{"compound": "monoclinic HfO2", "space_group": "P21/c", "system": "Ba on Hf's site next to interstitial H, charge -3, on the O site with 3 Hf at 2.04 to 2.14 Å", "method": "r²SCAN", "Bader charge of Hf (one atom 3.6 Å from the defect's centre) [e]": 2.64, "Bader charge of O (one atom 3.6 Å from the defect's centre) [e]": -1.35, "Bader charge of O (mean over 2 atoms 4.0 Å from the defect's centre) [e]": -1.35}
{"compound": "gas-phase protolysis Ti(CH3)2Cp2 + HI → Ti(CH3)Cp2I + CH4", "method": "transition-state theory with Eckart tunneling on r²SCAN-D4//ωB97X-D3(BJ)", "remark": "the same calculation in ωB97M-V missed its lab check on rates", "log10 of the rate constant in cm³ molecule⁻¹ s⁻¹ (100 °C, high-pressure limit)": -13.7, "log10 of the rate constant in cm³ molecule⁻¹ s⁻¹ (200 °C, high-pressure limit)": -13.8, "log10 of the rate constant in cm³ molecule⁻¹ s⁻¹ (300 °C, high-pressure limit)": -13.9, "log10 of the rate constant in cm³ molecule⁻¹ s⁻¹ (400 °C, high-pressure limit)": -14.0}
{"compound": "amorphous indium gallium zinc oxide with an atomic ratio of In:Ga:Zn = 2:1:3", "system": "O atom (bonded to 1 Ga and 3 Zn; 2.23 Å from the defect) at an O vacancy (charge +2; the missing O was bonded to 1 In and 3 Zn; nearest metals Zn at 1.9 Å, Zn at 2.1 Å, In at 2.5 Å, Zn at 2.6 Å and Zn at 3.1 Å)", "method": "r²SCAN", "remark": "such values missed their lab check; a learned potential made the glass", "quadrupole coupling C_Q of ¹⁷O [MHz]": -2.45, "field-gradient asymmetry η": 0.80}
{"compound": "fluorinated α-Al2O3(0001), with 10.2 F per nm²", "system": "reaction Al(acnac)2* + F* → Al vacancy + AlF(acnac)2(g) (acnac = 4-iminopent-2-en-2-olate) at a top Al atom (originally bonded to 3 F and 3 O), in a rebuilt form of the surface, 1.37 nm² cell", "method": "r²SCAN+rVV10", "remark": "not checked against measurements; the surface has many rebuilt forms, and lower ones may exist", "desorption energy of the etch product [eV]": 6.24}
{"compound": "short-circuited Pt(111)/wurtzite AlN(0001)/Pt(111) capacitor", "system": "8 cation planes thick, fcc Pt strained to fit the film, abrupt single-domain model, with 1/3 H added for each outermost cation at its top interface", "method": "RPBE on r²SCAN+rVV10 geometries", "remark": "not checked against measurements; an electrode reconstructed", "difference between the polarities in the two interfaces' mean electron barrier (polarized up minus down) [eV]": 0.01, "energy difference between the polarities (polarized up minus down) [J/m²]": 0.82}
{"compound": "HfO2/SiO2 on Si0.75Ge0.25(001) strained to Si", "system": "O atom (bonded to 2 Si at 1.62 Å with an angle of 148°; 3.3 Å from the defect's centre; 2.5 Å into the amorphous SiO2 from the Si0.75Ge0.25/SiO2 interface at the channel's upper face) at a Si dangling bond (backed by one Ge, one O and one Si) with added NH2 (charge 0; 0.3 Å into the amorphous SiO2 from the Si0.75Ge0.25/SiO2 interface at the channel's upper face) in a stack", "method": "HSE06 ΔSCF", "remark": "atoms' shifts narrowly missed their lab check; one small model of the interface; the alloy is an ordered stand-in", "core-level O 1s binding-energy shift (relative to the same atom without the defect) [eV]": 0.10}
{"compound": "SiH2I2* on Si-terminated C54-TiSi2(111) precovered by I* at 5.9 nm⁻²", "system": "cell cross-section 1.36 nm^2", "method": "RPBE//rev-vdW-DF2", "remark": "the same calculation in rev-vdW-DF2 missed its lab check on clean surfaces; a pose with a barely broken bond is lower; an adsorbed state may be short-lived; it may split as it lands; the layer has a lower arrangement that the search missed; it binds differently on the clean surface", "change in adsorption energy from the clean surface (positive if weaker) [eV]": 0.15}
{"compound": "the gas-phase protolysis MoOCl3 + CH3CH(CH3)OH → MoO(CH3CH(CH3)O)Cl2 + HCl", "method": "ωB97X-D3(BJ)", "Mo-Cl distance (reacting bond in the first reactant) [Å]": 2.24, "Mo-Cl Mayer bond order (reacting bond in the first reactant)": 1.09, "Hirshfeld charge on the Mo in the first reactant [e]": 0.76, "H-O distance (reacting bond in the second reactant) [Å]": 0.96, "H-O Mayer bond order (reacting bond in the second reactant)": 0.98}
{"compound": "beta-gallium sesquioxide", "system": "Li-for-Ga substitution neighboring a Zr-for-Ga substitution, charge 0, spin 1/2, on the Ga site with 4 O at a mean 1.84 Å and the Ga site with 6 O at a mean 2.00 Å, about C1 symmetry, nucleus: O with 3 Ga at 1.85 to 2.00 Å, 2.49 Å from the atom with the most spin", "method": "HSE", "net p spin on the atom (in its PAW sphere) [electrons]": 0.119}
{"compound": "hexagonal La2O3(0001) with no adsorbates", "system": "etch step Br2(g) → Br and Br, at the surface (Br2 breaking its Br-Br bond), supercell cross-section 1.20 nm²", "method": "r²SCAN+rVV10", "remark": "not checked against measurements", "adsorption energy before reaction (negative if bound) [eV]": -1.24, "reaction energy (from the separated reactants to the product) [eV]": -1.13}
{"compound": "MgZnO2", "space_group": "Pmc21", "system": "Re on Mg's site, an ordered alloy", "method": "r²SCAN with HSE06 band edges", "remark": "an unsure finite-size correction; such peaks were too low in GaN", "emission peak if radiative (hole capture at charge +2) [eV]": 1.04}
{"compound": "reaction IrCl* → Ir* + Cl* on Al/Ir-terminated IrAl(110) precovered with 3.9 I per nm²", "system": "cell cross-section 1.02 nm^2", "method": "optB88-vdW//rev-vdW-DF2", "remark": "this method puts whole depositions too far uphill", "reaction energy (each species adsorbed separately) [eV]": 0.24}
{"compound": "α-cristobalite SiO2(101) with 4.9 single silanols per nm²", "system": "Al atom (in AlCl; bonded to Cl, and to 3 O of the surface) of the adsorbed product of the step O-H* + O-AlCl2* → (O)2AlCl* + HCl (earlier: AlCl3 monomer binds at O-H and loses Cl as HCl), coverage 0.61 per nm²", "method": "r²SCAN on r²SCAN+rVV10 geometries", "remark": "the product may have lower forms", "Bader charge of Al (ground state) [e]": 2.47, "Bader charge of Al (with the core hole, counting its charge) [e]": 2.88, "adsorbate's gain of Bader electrons with the core hole (which overstates the charge transfer)": 0.37}
{"compound": "clean GaN(10-10) surface", "system": "recoil ejection of N from the surface, outermost N atom with 3 N-Ga bonds to the surface, recoil along the outward surface normal, 0.99 nm² cell, 0 K", "method": "PBEsol on r²SCAN geometries", "remark": "not checked against measurements", "frozen-atom removal energy (to take neutral N far away with every atom frozen) [eV]": 7.40}
{"compound": "a shorted capacitor of polar (Pca21) Hf0.5Zr0.5O2 (001) between O-ended RuO2(100) electrodes", "system": "10 cation planes thick, ordered alloy, rutile RuO2 strained to fit the film, abrupt single-domain model, polarization counted from cubic fluorite", "method": "r²SCAN+rVV10", "remark": "this method missed its lab check; sensitive to spin; includes any change in the interface's bonding", "change in the electron barrier on polarization switching (pointing away from the electrode minus toward it) [eV]": 1.63, "effective screening length [Å]": 0.189}
{"compound": "clean GaAs(110)", "system": "F atom (bonded to C; 2.3 Å above the adsorbate-free surface's top heavy atom; one of 3 alike) of intact adsorbed hexafluoroacetylacetone (enol), adsorbed at a surface density of 0.74 × 10¹⁴ per cm²", "method": "r²SCAN ΔSCF on r²SCAN+rVV10 geometries", "remark": "its lab check passed, but had no case like this", "core-level F 1s binding energy (from the vacuum level of the adsorbate-free surface, calibrated to one measured line) [eV]": 692.67}
{"compound": "amorphous In-Ga-Zn oxide (In:Ga:Zn = 3:2:1)", "system": "O atom (bonded to 3 In and 1 Ga; 2.82 Å from the defect) at interstitial H (charge -1; as H on metal; nearest metals Ga at 1.7 Å, Ga at 1.9 Å, Ga at 2.8 Å, Ga at 2.9 Å and In at 3.3 Å)", "method": "r²SCAN", "remark": "such values missed their lab check; a learned potential made the glass; usually not the lowest form at this charge", "quadrupole coupling C_Q of ¹⁷O [MHz]": 2.99, "field-gradient asymmetry η": 0.74}
{"compound": "pseudomorphic Si0.5Ge0.5 layer on the Si(001) substrate", "system": "Ge atom (bonded to 2 Si at 2.42 Å and 1 Ge at 2.52 Å; 2.1 Å from the defect's centre; 0.8 Å into the Si0.5Ge0.5 from the interface) at a Ge vacancy (charge -1; spin moment 1 μB; 2.1 Å into the Si0.5Ge0.5 from the interface) in a stack", "method": "HSE06 ΔSCF", "remark": "atoms' shifts narrowly missed their lab check; one small model of the interface; the mean of any spin-split line", "core-level Ge 2p binding-energy shift (relative to the mean line inside the Si0.5Ge0.5 without the defect) [eV]": -0.81}
{"compound": "rhenium (Re)", "space_group": "P6_3/mmc", "system": "Sb diffusion via vacancies, substitutional on the Re site, paired with V_Re", "method": "PBEsol on r²SCAN geometries", "remark": "the same calculation in r2SCAN missed its lab check on differences between solutes", "activation energy of diffusion with equilibrium vacancies [eV]": 4.95, "activation energy of diffusion at a fixed vacancy concentration [eV]": 1.46}
{"compound": "the reaction Al(N(CH3)2)F2* → AlF2* + N(CH3)2* on Al-terminated D023-ZrAl3(110)", "method": "r²SCAN+rVV10//rev-vdW-DF2", "remark": "this method puts whole depositions too far uphill", "reaction energy (each species adsorbed separately) [eV]": 0.14}
{"compound": "amorphous In-Zn oxide (In:Zn = 5:1)", "system": "O atom (bonded to 3 In; 3.48 Å from the defect) at interstitial H (charge +1; as a hydroxyl; nearest metals Zn at 2.4 Å, In at 2.7 Å, In at 2.8 Å, In at 3.0 Å and In at 3.5 Å)", "method": "LAK on r²SCAN geometries", "remark": "such values missed their lab check; a learned potential made the glass", "quadrupole coupling C_Q of ¹⁷O [MHz]": 3.11}
{"compound": "the product complex of the gas-phase silylation In(CH3)3 + Si2Cl6 → In(SiCl3)(CH3)2 + SiCl3CH3", "system": "singlet", "method": "ωB97X-D3(BJ)", "entropy at 298 K and 1 bar relative to the separated reactants [J/(mol K)]": -171.9, "In-Cl distance (additional bond between the two reactants) [Å]": 2.87, "In-Cl Mayer bond order (additional bond between the two reactants)": 0.21, "total Hirshfeld charge on the first reactant's atoms [e]": 0.04}
{"compound": "clean θ-TaN(0001) (Ta-terminated)", "system": "ordered monolayer of the amine C4H11N (R-NH2 → RNH2*, R = butyl), 4.48 molecules/nm², 1 per cell", "method": "rev-vdW-DF2", "remark": "this kind of calculation missed its lab check", "monolayer thickness (from the uncoated surface's top atom to the molecules', not counting H) [Å]": 7.1}
{"compound": "ordered PbZr0.5Ti0.5O3", "space_group": "R3m", "system": "Mn at an interstitial site", "method": "r²SCAN", "remark": "this charge state isn't settled", "distance from the Mn atom to its nearest neighbour, O (charge +7) [Å]": 1.85, "distance from the Mn atom to its nearest neighbour, O (charge +4) [Å]": 1.85, "distance from the Mn atom to its nearest neighbour, O (charge +3) [Å]": 1.88, "distance from the Mn atom to its nearest neighbour, O (charge +2) [Å]": 1.90, "distance from the Mn atom to its nearest neighbour, O (charge +1) [Å]": 1.94, "distance from the Mn atom to its nearest neighbour, O (charge 0) [Å]": 1.96}